DFT results

Calculations on HCl adsorbed on the amorphous SiO2 surface carrying 4.1 OH per square nanometre (undissociated, 0.69 molecules/nm²) with RPA+rSE@PBEsol//r2SCAN+rVV10 (remark: not checked against measurements; one small patch, and a learned potential made the glass; the surface is metastable, as it has a lower form) yield an adsorption energy E_ads (negative = exothermic) of -0.42 eV.